rhombohedral Bi₂GeS₄ (#166) | hybrid DFT (HSE06) | calculated direct band gap: 1.22 eV | calculated SOC-corrected band gap: 0.74 eV
tetragonal Cu₂ZnSiSe₄ (#82) | HSE06+D3 | calculated direct band gap: 2.16 eV | calculated SOC-corrected band gap: 2.09 eV | crystallographic density Dx: 5.42 g/cm^3 | energy relative to competing phases: -18 meV per atom [measured: Cu2ZnSiSe4 (orthorhombic, Pmn21): density 5.22 g/cm³ (experimental density); Cu2ZnSiSe4 (orthorhombic, wurtzite-derived, Pmn21): band gap 2.2 eV; Cu2ZnSiSe4 (wurtz-stannite, Pmn21): smallest direct gap 2.35 eV (300 K)]
chalcopyrite ZnSiP₂ (#122) | r2SCAN, for its lowest face | surface energy: 0.97 J m-2 | ionisation potential (IP) of the facet: 5.79 eV
triclinic Ag₈Ge₄OSe₄S₇ (#1) | r2SCANh | calculated energy gap: 1.50 eV
YZr4Ru5 (P4/mmm) | DFT (r2SCAN) | bulk modulus: 171 GPa
K2CuAsSe4 (Fddd), (011) surface | DFT (r2SCAN) | surface energy γ: 0.15 J m-2
cubic Sr₇AgPd₂₄O₃₂ (#204) | DFT (r2SCAN) | modulus of rigidity: 67 GPa | Young's modulus (Y): 179 GPa
Ba2BiSbO6 (R-3) | G₀W₀@r2SCAN (with r2SCAN's spin-orbit coupling added) | calculated Eg^dir (G0W0+SOC): 4.14 eV | calculated difference between the direct and fundamental band gaps (G0W0+SOC): 1.12 eV
Au3In20CrSe32 (Fmm2) | r2SCAN+rVV10 | bulk modulus: 32 GPa
orthorhombic Y₃VO₆ (#36) | r2SCAN+U | modulus of rigidity: 64 GPa | Young's modulus (Y): 167 GPa
hexagonal Mg₇In₄ (#187) | DFT (r2SCAN) | crystallographic density Dx: 4.06 g/cm^3 | energy relative to competing phases: 11 meV per atom | cohesive energy: 2.08 eV per atom | density of states at the Fermi level: 0.26 per eV per atom
tetragonal GaSiO₃ (#88) | hybrid DFT (HSE06) | calculated energy gap: 4.44 eV
orthorhombic YGaN₂ (#33) | hybrid DFT (HSE06) | min[E_CB2(k) − E_CB1(k)] for k near the CBM (HSE06, up to 5 eV): 0.37 eV
tetragonal Al₄C₂SeS (100) (#82) | DFT (r2SCAN) | surface energy γ: 1.87 J m-2
Ru2Be2Al (I4/mmm), (001) surface, sites: 2 | RPA, on RPBE's structures | RPA adsorption energy of CO: -1.52 eV
orthorhombic MnCoSi (210) | DFT (r2SCAN) | surface energy γ: 2.12 J m-2
ordered inverse spinel Zn₂TiO₄ | NEVPT2 | Ni(II) ³T2 crystal-field band energy: 1.171 eV | Ni²⁺ ³T_1(F) absorption band energy: 1.97 eV | Ni²⁺ ³A_2 → ³T_1(P) transition energy: 3.53 eV
L21 ScPd₂Al | DFT (r2SCAN) | ΔEf: -0.96 eV per atom
rhombohedral Ba₃Ru₂O₉ (#167), bands: r2scan, kelvin: 600 | r2SCAN+DMFT on the frontier bands at 600 K | instantaneous on-site magnetic moment along a single axis from dynamical mean-field theory applied to the frontier bands: 1.98 μ_B
orthorhombic Hf₄BN₂ (130) (#63) | DFT (r2SCAN) | energy of hydrogen adsorption with the regularized-restored SCAN (r²SCAN) functional: -1.52 eV | energy of sulfur adsorption with the regularized-restored SCAN (r²SCAN) functional: -3.61 eV | r²SCAN adsorption energy difference ΔE_H* − ΔE_S*: 2.08 eV
Sr(OH)I (Pnma) | hybrid DFT (HSE06) | calculated direct band gap: 4.87 eV | calculated SOC-corrected band gap: 4.72 eV
rhombohedral Mn₃FeSi₄ (#146) | DFT (r2SCAN) | bulk modulus: 191 GPa
hexagonal Zr₅Sb₃P (#193) | DFT (r2SCAN) | magnetization M: 0.00 μB/atom
cubic V₂TcOs (#225) | DFT (r2SCAN) | modulus of rigidity: 144 GPa | Young's modulus (Y): 370 GPa
monoclinic Ti₂GeSi (#11) | DFT-PBEsol | volume: 15.1 Å^3/atom
monoclinic BaNdInO₄ (#14) | DFT (r2SCAN) | bulk modulus: 111 GPa
lautite (CuAsS) | r2SCAN+rVV10 | elongation of the Wulff shape: 1.01 | Wulff shape flatness: 1.097 | Wulff area fraction of the main facet family: 22 % | average surface energy of the equilibrium crystal shape: 0.63 J m-2 | ΔEf (5 nm particle): -0.141 eV per atom | Wulff crystal sphericity: 0.95
rhombohedral Fe-I boracite (Fe₃B₇O₁₃I) | hybrid DFT (HSE06) | calculated direct band gap: 4.12 eV
pyrite-type MgTe2 (Pa-3) | hybrid DFT (HSE06) | calculated direct band gap: 1.89 eV
Cd4MnTe5 (I-4) | r2SCAN+rVV10 | elongation of the Wulff shape: 1.03 | Wulff shape flatness: 1 | Wulff area fraction of the main facet family: 64 % | average surface energy of the equilibrium crystal shape: 0.40 J m-2 | ΔEf (5 nm particle): -0.407 eV per atom | Wulff crystal sphericity: 0.914
HfTi4N5 (I4/m) | DFT (r2SCAN) | volume: 10.0 Å^3/atom
orthorhombic YNiGe₃ (#65) | DFT (r2SCAN) | magnetization M: 0.00 μB/atom